formula & symmetry & system & theory & remark & result \\
\hline
methylated amorphous SiO2 as a model for SiOCH, with 2.8 Si–CH3 nm⁻² and 1.4 OH nm⁻² & - & (benzene)(1,3-cyclohexadiene)ruthenium adsorbed on a full inhibitor layer of acetic acid (bound by AcOH + OH* → C2H3O2* + H2O; 0.7 per nm²), lateral cell area: 1.45 nm² & transition-state theory on ωB97M-V//r2SCAN+rVV10 & not checked against measurements; one patch of a glass that a learned potential made; the slab may have a lower form; with estimated vibrations & log10 of the molecular desorption rate constant in s⁻¹ at 150 °C 11.1; log10 of the molecular desorption rate constant in s⁻¹ at 250 °C 12.4 \\
an isolated pair of neutral Na and Cr atoms & - & lowest electronic state found, relative to the separate atoms & scalar-relativistic PBE0 & not checked against measurements & two-body interaction energy at 1 Å separation 57.00 eV; two-body interaction energy at 1.1 Å separation 37.35 eV; two-body interaction energy at 1.2 Å separation 24.64 eV; two-body interaction energy at 1.3 Å separation 16.21 eV; two-body interaction energy at 1.4 Å separation 10.85 eV; two-body interaction energy at 1.5 Å separation 7.393 eV \\
reaction WOBr2(g) + e⁻ → WBr2(g) + O⁻(g) & - & - & r2SCAN-D4//ωB97X-D3(BJ) & not checked against measurements; a ground state's spin is unsure & thermodynamic threshold (T = 0 K) 6.34 eV \\
fluorinated (-111) surface of monoclinic HfO2 with 18.3 F atoms per nm² & - & reaction Hf(acac)2* + F* + Sn(acac)2(g) → Hf(acac)3* + SnF(acac)(g) at a top Hf atom (originally bonded to already come out onto the surface, 6.3 Å from its site, and has 6 F), reconstructed surface, 1.31 nm² cell & RPBE//r2SCAN+rVV10 & not checked against measurements; crowded by its periodic images; the surface has many rebuilt forms, and lower ones may exist; the surface is metastable, as it has a lower form & ligand uptake energy (negative = exothermic) 0.42 eV \\
Nd-doped wurtzite GaN with Nd on 16.7% of cation sites & - & stress-free, Ga40Nd8N48 SQS supercell, one configuration & r2SCAN+rVV10 & not checked against measurements & unit-cell dimension a 3.303 Å; lattice constant c 5.302 Å \\
(001) facet of SnF4 & - & reaction Sn(acac)* + 3 F* → Sn vacancy + SnF3(acac)(g) at a top Sn atom (originally bonded to 6 F), lateral cell area of 1.65 nm² & HSE06-D3(BJ)//r2SCAN+rVV10 & not checked against measurements & energy to desorb the etch product 4.11 eV \\
clean (111) surface of copper & - & (cyclopentadienyl)tris(dimethylamido)hafnium adsorbed on a full inhibitor layer of pyridine (bound by pyridine → C5H4N* + ½ H2; 4.7 per nm²), less one molecule per cell,, 1.48 nm² surface unit cell, gas-phase pressure of 10 Pa & transition-state theory on r2SCAN+rVV10 & not checked against measurements; with estimated vibrations & log10 of the equilibrium site occupancy (fraction of sites) by the intact molecule at 250 °C, neglecting reactions -7.2 \\
NbIr & #123 & r²SCAN geometry & GGA-PBEsol & the lattice has imaginary phonons at 295 K in one or more functionals & a-axis ρ₀λ figure of merit in the constant-mean-free-path approximation 5.67 ×10⁻¹⁶ Ω m²; product of bulk resistivity and electron mean free path for current along c, with constant mean free path 6.18 ×10⁻¹⁶ Ω m²; product of bulk resistivity and electron mean free path ρ0λ (constant λ, conductivity averaged over directions) 5.83 ×10⁻¹⁶ Ω m² \\
a free-standing (001) film of 6 cation layers cut from tetragonal (P42/nmc) HfO2 & - & indexed on a 3.6 × 3.6 × 5.2 Å cell, at +1.5% biaxial strain, bare & PBEsol on r2SCAN+rVV10 geometries & not checked against measurements & excess energy of the equally strained parent bulk over the zero-strain bulk monoclinic polymorph (P21/c) 162.0 meV per cation \\
pristine (100) surface of TiN & - & reaction WF6 → WF5* + F*, lateral cell area: 1.16 nm² & RPBE//r2SCAN+rVV10 & r2SCAN+rVV10 missed its lab check on barriers; the path was followed in a higher electronic state & activation barrier relative to the adsorbed state 0.47 eV; transition-state energy relative to the separated reactants -0.86 eV \\
amorphous InGaZnO4 with 6.9 OH/nm² & - & reaction O-H* + O-SiH2Cl* → (O)2SiH2* + HCl (later ligand exchange; following O-H* + SiH2Cl2 → O-SiH2Cl* + HCl; the grafted Si is bonded to one O of the surface), 1.16 nm² slab cell & HSE06-D3(BJ)//r2SCAN+rVV10 & r2SCAN+rVV10 missed its lab check on barriers; may be largely strain; one patch of a glass that a learned potential made & Ea 0.64 eV; Eb,rev from an intermediate state 0.74 eV; overall energy barrier including desorption (largest rise from any state to a later one) 0.65 eV \\
the aqueous cleavage of the Ti-N bond of Ti(OOH)(OH)2-NHTi(OH)3 (a cluster model of titanium nitride in peroxide) by H3PO4 & - & 3 further explicit waters, etchant at 1 mol/L, a path on which the metal first binds the new group & r2SCAN-D4/SMD//B3LYP-D4 & this method missed its lab check; the change with temperature is unreliable; the metal has fewer neighbors than in many solids, so may react far more easily than its film; the metal may hold too few waters; ωB97M-V's barriers on metals are below measured ones; forms with a further bridge, which can be much lower, were left out & log10(k_Eyring/s⁻¹) per bond at 80 °C with 1 mol/L etchant 6.4; log10(k_Eyring/s⁻¹) per bond at 160 °C with 1 mol/L etchant 6.1 \\
clean (0001) surface of ruthenium & - & reaction TiCl4 → TiCl3* + Cl* at a full inhibitor layer of bis(dimethylamino)dimethylsilane (bound by SiMe2(NMe2)2 → SiC6H17N2* + ½ H2; 1.9 per nm²), less one molecule per cell,, 1.57 nm² surface unit cell, gas-phase pressure of 10 Pa & transition-state theory on rev-vdW-DF2//r2SCAN+rVV10 & not checked against measurements; the product can fall back, so it assumes a further step that takes 1 s; with estimated vibrations & lg(r_net / s⁻¹) per site, competing pathways excluded, T = 150 °C 1.8; lg(r_net / s⁻¹) per site, competing pathways excluded, T = 250 °C 1.7; lg(r_net / s⁻¹) per site, competing pathways excluded, T = 350 °C 1.5 \\
abstraction reaction RhCl(CO)2 + CH3 → Rh(CO)2 + CH3Cl in the gas phase & - & - & ωB97M-V//ωB97X-D3(BJ) & this method missed its lab check on activation energies & doublet TS enthalpy relative to isolated reactants (T = 298 K) 29.2 kJ/mol \\
single Al atom on free-standing ML h-BN with an B-rich 5-7 tilt grain boundary (B-B bonds, misorientation 21.8°) & - & - & rev-vdW-DF2 on r2SCAN+rVV10 geometries & the same calculation in r2SCAN+rVV10 missed its lab check & binding energy at the most stable site, relative to the free atom (positive = bound) 1.17 eV; saddle-point energy for permeation relative to the free atom 2.08 eV; energy at the most stable site relative to an adatom on the pristine sheet -0.85 eV; ΔETS for passing through the sheet (ref. adatom on pristine sheet) 2.40 eV \\
product-side complex on the gas-phase ligand-exchange pathway from MoF5 + SiH2Cl2 to MoClF4 + SiH2ClF & - & in the doublet electronic state & PBE0-D3(BJ)//ωB97X-D3(BJ) & not checked against measurements & enthalpy at 298 K with respect to the infinitely separated reactants -66.3 kJ/mol \\
La-doped wurtzite Al0.75Sc0.25N with La on 4.17% of cation sites & - & stress-free, Al34Sc12La2N48 SQS supercell, one configuration & r²SCAN & - & static k value perpendicular to the c-axis at fixed strain 9.99; εzz (static, z ∥ c) at constant strain 13.02 \\
the Σ3 (111)[1-10] symmetric tilt grain boundary in bcc Mo & - & pulled along its normal at 0 K with the lateral lattice held, 30-site bicrystal 4.5 Å across at its narrowest with boundaries 14 Å apart & RPBE & not checked against measurements & change in the ideal tensile strength from the perfect crystal's (that being pulled the same way in its smallest cell) -15.8 % \\
perovskite SrTiO3 with 1 Ti replaced by Hf in a supercell of 4 formula units & - & (001)-oriented film under -2% biaxial strain, space group P4 & GGA-PBEsol & not checked against measurements; for one orientation of the dopants & energy cost of straining the stress-free cell 21.7 meV per formula unit; average in-plane stress (tensile positive) -4.2 GPa \\
elementary step CH3O* + * → CH3* + O* on Pt(111) & - & - & rev-vdW-DF2 & this method missed its lab check & forward activation barrier from the adsorbed reactant 1.39 eV \\
clean rutile TiO2(110) surface & - & surface Ti atom (bonded to 5 O; 1.4 Å below the surface's top heavy atom; one of 6 alike) & PBEsol ΔSCF on r2SCAN+rVV10 geometries & its calibration, in a metal, may not carry over; less sure, as electrons probably drifted into a level that the hole pulls down; less sure for a transition metal in a compound & EB(Ti 2p3/2) (E_vac = 0, calibrated to one experimental line) 463.35 eV \\
reactant complex of the gas-phase abstraction Ir(EtCp)(cod) + CH3 → Ir(cyclo[C(CHCH3)CHCHCHCH])(cod) + CH4 & - & doublet; cod: 1,5-cyclooctadiene & PBE0-D3(BJ)//ωB97X-D3(BJ) & not checked against measurements & enthalpy at 298 K with respect to the infinitely separated reactants -4.3 kJ/mol \\
amorphous SiCN:H with a hydrogen content of 39 at.% (simulation cell Si36N22C28H54) & - & reaction Si-N + HF → Si-F + H-N of one molecule with one Si-N bond, for one 1.76 Å Si–N bond chosen for a low-energy transition state, attacked Si bonded to 1 H, 1 N and 2 C, leaving N bonded to 3 Si at 106° and 117° to that bond & PBE0-D3(BJ) on r2SCAN+rVV10 geometries & the glass is a bond-switching model & calculated Eg(Γ) before the molecule arrives 5.49 eV; calculated band gap Eg of the simulation cell (Γ point, pre-reactive complex) 5.54 eV; calculated zone-center band gap of the reacted supercell 5.60 eV \\
overlayer of C2H5 on Al-terminated RuAl(100) & - & simulation cell of 1.07 nm² in the surface plane & r2SCAN+rVV10//rev-vdW-DF2 & not checked against measurements & average formation energy per adsorbate with respect to CH4 and H2 gases, 8.4 adsorbates/nm² 1.51 eV; average formation energy per adsorbate with respect to CH4 and H2 gases, 9.3 adsorbates/nm² 1.75 eV \\
the fcc Cu(111) / CsCl-type OsAl(110) junction & - & listed from the bottom up, matched at 12:5 surface cells, strained by up to 1.7%, each crystal's close-packed rows turned from the last one's by 5° & r²SCAN & this method missed its lab check; an idealized interface; it has moments that may be an artifact & work of adhesion between lower Cu and upper OsAl 3.47 J/m2 \\
Al0.83Sc0.17N:Ga (33.3 cat%), layered hexagonal structure with the layers fixed flat & - & stress-free, Al24Ga16Sc8N48 SQS supercell, one configuration & r2SCAN+rVV10 & - & ECN(N) 4.4; mean N bond length 1.989 Å \\
amorphous In-Ga-Zn oxide (In:Ga:Zn = 1:3:2) & - & Ga atom (bonded to 4 O at 1.82 to 1.88 Å), defect-free, quenched sample 5 & r²SCAN & such values missed their lab check; a learned potential made the glass & ⁷¹Ga quadrupole coupling C_Q (eQV_zz/h) 7.6 MHz; asymmetry parameter of the nuclear quadrupole interaction 0.78 \\
clean CoSi2(111) with the surface stacking sequence Si/Co/Si & - & C atom (in CH3; bonded to 3 H, and to Si of the surface) of reacted AlMe2Cl (split into CH3AlCl (on Co and Si) and CH3 (on Si)), areal coverage of 0.91 per square nanometer & r2SCAN+rVV10 & other products may be lower & length of the C–H bond 1.09 Å; C(adsorbate)-Si(surface) bond distance 1.89 Å; height above the topmost non-hydrogen atom of the adsorbate-free surface 1.9 Å \\
oxidation reaction between H2O2(aq) and the silicon-germanium bond of Si(OSiH3)2(GeH3)-GeH3 (cluster representation of SiGe with its native oxide on top) & - & stepwise oxidation mechanism, 3 additional explicit waters, etchant concentration 1 mol/L & LC-ωPBE-D3(BJ)/SMD//B3LYP-D4 & this method missed its lab check; in ωB97M-V/SMD it lies below a neighboring minimum, so is no barrier from that side & G(TS1) − G(separated reactants) for Si–O bond formation with H transfer at 25 °C 67.3 kJ/mol \\
the reaction CH3N(CH)CH* → CH3NCH* + CH* on Ir(111) & - & - & harmonic transition-state theory on r2SCAN+rVV10//rev-vdW-DF2 & the same calculation in rev-vdW-DF2 missed its lab check on barriers & base-10 logarithm of the forward reaction rate constant in s⁻¹ at 200 °C 4.1; base-10 logarithm of the forward reaction rate constant in s⁻¹ at 300 °C 5.6; base-10 logarithm of the forward reaction rate constant in s⁻¹ at 400 °C 6.7; log10 kb (s⁻¹ per site, unit coverages) at 300 °C -1.3 \\
gas-phase reaction BMeCl2 → BCl2 + Me & - & - & ωB97M(2)//PBE0-D3(BJ) & not checked against measurements & bond dissociation enthalpy, ΔH_298 449.0 kJ/mol \\
an N vacancy near the interface of pseudomorphic Al0.25Ga0.75N on GaN(0001) & - & 4.1 Å into the Al0.25Ga0.75N from interface 2, the N face, (000-1), of GaN against Al0.25Ga0.75N, at a site bonded to 1 Al + 3 Ga & HSE & one site in one model; one charge is only metastable; this method missed its lab check & trap energy ET − Ev in GaN band-edge reference, vertical transition -1 → 0 2.47 eV; Franck-Condon relaxation energy in charge state 0 after the vertical transition from -1 0.79 eV; mass-weighted distortion ΔQ (0/-1) 2.7 amu^½ Å \\